compound  system  theory  remark  result
Si(100)-2×1 slab with one NH2 on every dimer atom on one side of the row and one H on every dimer atom on the other  reaction N-H* + AlMe3 → N-AlMe2* + CH4 (first ligand exchange), A_cell = 1.18 nm²  HSE06-D3(BJ)//r²SCAN+rVV10 with a ωB97M-V cluster correction  not checked against measurements  adsorption energy before reaction (negative if bound) -1.39 eV; reaction energy (from the separated reactants to the separated products) -1.31 eV; reaction energy (from the separated reactants to the adsorbed products, before desorption) -1.52 eV; desorption energy of the gaseous product 0.21 eV
bare α-quartz SiO2(0001), closed by siloxane bridges  etch step (*O)4Si + H2O(g) → (*O)3Si(OH) + *OH (H2O breaking the Si-O back bond), A_cell = 1.44 nm²  HSE06-D3(BJ)//r²SCAN+rVV10 with a CCSD(T) cluster correction  not checked against measurements  adsorption energy before reaction (negative if bound) -0.18 eV; reaction energy (from the separated reactants to the product) 1.93 eV